DFT results

According to scalar-relativistic MP2, a single gas-phase pair of neutral Br and Nb atoms (energies in the center-of-mass system, collision at zero impact parameter, lowest state found) (remark: not checked against measurements; less sure, as one determinant describes the pair poorly) has a r_min at 1 eV of 1.841 Å, a r_min at 3 eV of 1.773 Å and a r_min at 10 eV of 1.618 Å.
At the scalar-relativistic CCSD(T) level, an isolated pair of neutral C and Ge atoms (lowest electronic state found, head-on collision, by centre-of-mass energy) (remark: not checked against measurements) shows a r_min at 1000 eV of 0.3657 Å and a r_min at 3000 eV of 0.2228 Å.
According to scalar-relativistic ωB97M-V, a single gas-phase pair of neutral B and Se atoms (energies in the center-of-mass system, collision at zero impact parameter, lowest state found) (remark: not checked against measurements) has a r_min at 1000 eV of 0.3526 Å and a r_min at 3000 eV of 0.2111 Å.
According to scalar-relativistic LDA, a single gas-phase pair of neutral He and Mn atoms (energies in the center-of-mass system, collision at zero impact parameter, lowest state found) (remark: not checked against measurements) has a r_min at 1000 eV of 0.2173 Å and a r_min at 3000 eV of 0.1155 Å.
According to scalar-relativistic LDA, a single gas-phase pair of neutral Mn and Pb atoms (energies in the center-of-mass system, collision at zero impact parameter, lowest state found) (remark: not checked against measurements) has a r_min at 300 eV of 0.892 Å, a r_min at 1000 eV of 0.657 Å and a r_min at 3000 eV of 0.4768 Å.
At the scalar-relativistic r2SCAN level, a single gas-phase pair of neutral Al and Rb atoms (energies in the center-of-mass system, collision at zero impact parameter, lowest state found) (remark: not checked against measurements) shows a r_min at 1 eV of 2.304 Å, a r_min at 3 eV of 2.025 Å, a r_min at 10 eV of 1.664 Å, a r_min at 30 eV of 1.349 Å, a r_min at 100 eV of 1.013 Å and a r_min at 300 eV of 0.728 Å.
At the scalar-relativistic Hartree-Fock level, a single gas-phase pair of neutral As and Rh atoms (energies in the center-of-mass system, collision at zero impact parameter, lowest state found) (remark: not checked against measurements) shows a r_min at 3000 eV of 0.4561 Å.
At the scalar-relativistic MP2 level, a single gas-phase pair of neutral O and F atoms (energies in the center-of-mass system, collision at zero impact parameter, lowest state found) (remark: not checked against measurements) shows a r_min at 3000 eV of 0.1465 Å.